{"compound": "CdZn4S4Se", "space_group": "R3m", "system": "(11-20) surface, 5.9 Å film", "method": "GGA-PBE", "VBM depth below vacuum [eV]": 6.01}